Crystal; Space group; System; Method; Remark; Result
Pt₄NiSc; Cmmm; -; r²SCAN; doubtful: the cell and its end members may not have kept one structure; ΔE_mix vs. P6/mmm ScNi₅ and P6/mmm ScPt₅ -85.05 meV atom⁻¹
InAl3P2Sb2; P3m1; (11-20) surface, 6.3 Å film; HISS+SOC; -; EA 4.29 eV
(112̄0) AlK₂F₆ surface; P3̄m1; 11.2 Å film; r2SCAN+D3(BJ)-ATM; doubtful: a missing or small moment may come from starting with too little spin, or none; calculated band gap Eg 0.00 eV
A15 Mo3Sn; Pm-3n; Lu substituting for Sn, 1 in 8; r²SCAN; -; "unit-cell parameter a 5.106 angstrom; average distance from the dopant site to its 12 nearest neighbors 2.881 angstrom; relative change in mean atomic volume 0.750 %"
LuLaO2; R-3m; -; r²SCAN; -; mean density of states in a window of roughly ±0.2 eV centred on EF 0.185 states/eV per atom
(110) AlRhFeHf surface; F4̄3m; 6.5 Å film; GGA-PBEsol; -; "mean nearest-neighbour distance 2.577 angstrom; vertical distance between the film's topmost and bottommost nuclei 4.400 angstrom; shortest nearest-neighbor distance 2.534 angstrom"
MnRbO₆I; P312; -; PBEsol+U; -; maximum local spin moment 2.960 Bohr magnetons
Ga5P2AsSb2; Imm2; -; r²SCAN; -; hole eff. mass (directional harmonic avg.) 0.120 m0
eta-Cu₃Ti₃O; -; Se_{O} center, 1 in 4; r²SCAN; -; "unit-cell parameter a 11.38 angstrom; average distance from the dopant site to its 6 nearest neighbors 2.393 angstrom; relative change in mean atomic volume 5.501 %"
SnCdNa₂S₄; I4̄; Sr_{Na} center (site 2 of 2), 1 in 8; MS1; doubtful; "total magnetic moment per cell 0.443 Bohr magnetons; maximum local spin moment 0.054 Bohr magnetons"
platinum monoboride (PtB); I4/mmm; (100) surface plane, 9.5 Å film; GGA-PBEsol; -; work function 5.25 eV
Na2US3; C2/m; (010) surface, 5.9 Å film; GGA-PBEsol; -; ionization potential 3.44 eV
WAl2; Fmmm; -; r²SCAN; -; mean density of states in a window of roughly ±0.4 eV centred on EF 0.739 states/eV per atom
KCuH2; C2/m; neutral H vacancy (site 1 of 2), 32-atom cell; r²SCAN; -; "calculated widest DOS gap near the Fermi level EF 0.344 eV; calculated E_LUMO − E_HOMO 0.344 eV"
Na3TaS4; I-42m; (100) surface, 12.3 Å film; r²SCAN; -; ionization potential 5.53 eV
(010) Ga₃InPAs₃ surface; P1; 8.1 Å film; r2SCAN+D3(BJ)-ATM; -; surface formation energy 0.76 J m-2
Zr₃Hf₃C₄N₂; P3̄m1; O_{N} center, 1 in 6; HSE; -; mean density of states in a window of roughly ±0.4 eV centred on EF 0.157 states/eV per atom
rock-salt InN; Fm-3m; Fe substituting for In, 1 in 16; GGA-PBEsol; -; substitutional energy 1.43 eV
NpTe; Pm-3m; (110) surface, 7.8 Å film; GGA-PBEsol; -; net magnetic moment μ 2.45 Bohr magnetons per atom
CoFCl; P2₁/m; 2D slab, 1 layer; mTASK; -; EA 3.65 eV
tetragonal silver indium diselenide; -; -; DFT-LDA; -; "Voigt–Reuss–Hill shear modulus 13.81 GPa; VRH-averaged elastic modulus E 38.64 GPa; elastic tensor component C11 74.59 GPa; elastic tensor component C12 60.03 GPa; elastic tensor component C13 57.75 GPa; elastic tensor component C33 72.99 GPa"
Cd3S2Te; P63mc; neutral S vacancy (site 2 of 2), 48-atom cell; HSE; -; "calculated widest DOS gap near the Fermi level EF 0.959 eV; calculated E_LUMO − E_HOMO 0.959 eV"
HfZrTi6Mn4; I4/mmm; -; GGA-PBEsol; -; "mean density of states in a window of roughly ±0.4 eV centred on EF 1.225 states/eV per atom; highest zone-center phonon frequency of the computed cell 332.7 1/cm; ΔE_mix vs. P4/mmm ZrTi₃Mn₂ and P4/mmm HfTi₃Mn₂ -0.160 meV atom⁻¹"
Zn₂AgCu₃Si₂S₈; C2; -; AM05; -; average electron effective mass 0.22 m0